{"formula": "Ba2SrAg6", "sg": "P6/mmm", "xc": "HSE06", "formation energy [eV/atom]": -0.3}
{"formula": "ordered Mg0.5Cd0.5Te (1 1 0)", "sg": "Pmc2_1", "case": "15.8 Å thick film", "xc": "r²SCAN+D4", "calculated band gap [eV]": 2.3}